Computed values

Calculations on the gas-phase dissociation AlMe2(NH3)⁻ → AlMe2⁻ + NH3 with ωB97M-V//ωB97X-D3(BJ) (remark: not checked against measurements) yield an energy of dissociation at 0 K of 0.20 eV.
Calculations on the gas-phase dissociation InMe2(NEtMe)⁺ → InMe(NEtMe) + CH3⁺ with ωB97M-V//ωB97X-D3(BJ) (remark: not checked against measurements) yield an energy of dissociation at 0 K of 5.62 eV.
With ωB97M-V//ωB97X-D3(BJ), we obtain for removal of a neutral SH fragment from SeCl(SH)⁺ in vacuum to leave SeCl⁺ (remark: not checked against measurements) an energy of dissociation at 0 K of 2.74 eV.
Calculations on removal of a neutral OH fragment from Ir(OH)2⁺ in vacuum to leave Ir(OH)⁺ with ωB97M-V//ωB97X-D3(BJ) (remark: not checked against measurements) yield an energy of dissociation at 0 K of 3.99 eV.
With ωB97M-V//ωB97X-D3(BJ), we obtain for the dissociation of AuF⁻ into Au⁻ and F in the gas phase (remark: not checked against measurements; unsure, as CCSD(T) disagrees) an energy of dissociation at 0 K of 3.24 eV.
With ωB97M-V//ωB97X-D3(BJ), we obtain for the gas-phase dissociation Si(NMe2)3(OH)⁺ → Si(NMe2)2(OH)⁺ + NMe2 (remark: not checked against measurements) an energy of dissociation at 0 K of 2.31 eV.
Calculations on the gas-phase dissociation Ir(C5Me5)(CO)2⁺ → Ir(C5Me5)(CO)⁺ + CO with ωB97M-V//ωB97X-D3(BJ) (remark: not checked against measurements) yield an energy of dissociation at 0 K of 2.24 eV.
Calculations on the breakup of the free negative ion WOBr3⁻ into WBr3⁻ and O fragments with ωB97M-V//ωB97X-D3(BJ) (remark: not checked against measurements) yield an energy of dissociation at 0 K of 7.49 eV.
With ωB97M-V//ωB97X-D3(BJ), we obtain for the gas-phase dissociation IrCp(cod)⁻ → IrCp⁻ + cod (cod: 1,5-cyclooctadiene) (remark: not checked against measurements; the ion is at best metastable) an energy of dissociation at 0 K of 3.31 eV.
With ωB97M-V//ωB97X-D3(BJ), we obtain for the gas-phase dissociation SbHMe⁻ → SbMe + H⁻ (remark: not checked against measurements) an energy of dissociation at 0 K of 2.93 eV.
With ωB97M-V//ωB97X-D3(BJ), we obtain for the gas-phase dissociation BMe2(SiCl3)⁻ → BMe(SiCl3)⁻ + CH3 (remark: not checked against measurements) an energy of dissociation at 0 K of 3.85 eV.
Calculations on Ga(OH)⁺ formation from gaseous GaO(OH)⁺ by neutral loss of O with ωB97M-V//ωB97X-D3(BJ) (remark: not checked against measurements) yield an energy of dissociation at 0 K of 2.81 eV.